Simulation summary

1. MoW5 (Cmmm), at 3 GPa: PBEsol average volume per atom 15.5 A^3/atom